Computed values

In-Ga-Zn oxide (amorphous, 3:1:2 metal atomic ratio), In atom (bonded to 5 O; 2.87 Å from the defect) at an O vacancy holding one H (charge +1; as H on metal; the missing O was bonded to 2 In and 2 Zn; nearest metals Zn at 1.8 Å, In at 2.1 Å, In at 2.5 Å, Zn at 2.6 Å and In at 3.1 Å) by r2SCAN (remark: not checked against measurements; a learned potential made the glass; without the cell's charged background, about 0.2 eV higher per unit of positive charge; with the core hole its sign may differ) => initial-state contribution to the In 1s binding energy shift from the average over In atoms in the defect-free film 0.23 eV, initial-state In 1s core-level shift (CLS) from the same atom's binding energy in the pristine structure -0.02 eV
RhSi growth on the Si-terminated (011) surface of MnP-type RhSi (lattice parameters b < a < c) by thermal ALD with [RhCl(PF3)2]2 first and SiH2I2 second, doses: 10 Pa for 2 s then 100 Pa for 10 s, with 5 s purges by a mean-field microkinetic model on RPBE//rev-vdW-DF2 (worse than guessing on published processes) (remark: this model missed its lab check; growth from the precursor alone may be false; some by-products' volatility is assumed; saturation is unsure, as dense layers rebuild the surface; no growth of RhSi, with solid Rh2P favoured; that may be false, as this functional puts deposition too far uphill; not yet steady) => net Rh deposition per ALD cycle at 200 °C 0.059 atoms/nm², net Si deposition per ALD cycle at 200 °C 0.015 atoms/nm²
gas-phase dissociative ionization e⁻ + SbPhCl2 → SbCl2 + Ph⁺ + 2 e⁻ by PBE0-D3(BJ)//ωB97X-D3(BJ) (remark: not checked against measurements) => thermodynamic energy threshold E_thr at 0 K 11.10 eV
the gas-phase reaction SnFCl3 → SnFCl2 + Cl by ωB97M-V//PBE0-D3(BJ) => bond dissociation enthalpy, ΔH_298 349.9 kJ mol⁻¹, ΔG (298 K, 1 bar) 306 kJ mol⁻¹, ΔG (500 K, 1 bar) 276 kJ mol⁻¹, ΔG (700 K, 1 bar) 246 kJ mol⁻¹
hydroxylated m-ZrO2(-111) with 4.5 bridging OH/nm², reaction C4H9S* + H2O → BuSH + OH* at a full inhibitor layer of butanethiol (bound by BuSH + OH* → C4H9S* + H2O; 3.0 per nm²), 1.33 nm² supercell by r2SCAN+rVV10 (remark: this method missed its lab check on layers' densities and losses) => activation barrier from the adsorbed state 0.58 eV, TS energy relative to separated reactants -0.34 eV, energy of the adsorbed products relative to the separated reactants -0.50 eV, net reaction energy with reactants and products at infinite separation 0.52 eV, ΔE_des (gaseous product) 1.02 eV
TiSi2 in Fddd, Ge migration by the vacancy mechanism, on Si's site, paired with a vacancy of Si, axes a < b < c, rich limits set by the pure elements or spontaneous vacancies, ignoring other compounds by RPBE on r2SCAN geometries (remark: the same calculation in r2SCAN missed its lab check; diffusion in real samples may be far faster) => activation energy for diffusion including vacancy formation in the titanium-rich limit 2.00 eV, activation energy for diffusion including vacancy formation in the silicon-rich limit 2.77 eV
Si0.5Ge0.5(100)-(2×1), with one Cl on each dimer atom, after adsorbing 6.5 O per nm², removal of one surface atom as SiCl(g), 1.23 nm² cell by rev-vdW-DF2//r2SCAN+rVV10 (remark: not checked against measurements; a rebuilt layer, which a real surface needn't reach; an upper bound; one random arrangement of the alloy) => ΔE_rem (minimum over sites found, any ligands supplied by the surface) 4.91 eV
β-Si3N4(0001) with 6.0 NH2 and 6.0 NH per nm², after replacing 4.0 NH2 per nm² by F, 1.50 nm² surface cell by r2SCAN+rVV10 => number of broken back bonds per cell 0.0